{"formula": "MgZr4Ir5", "sg": "No. 123", "xc": "DFT (r2SCAN)", "ΔEf [eV atom⁻¹]": -0.8}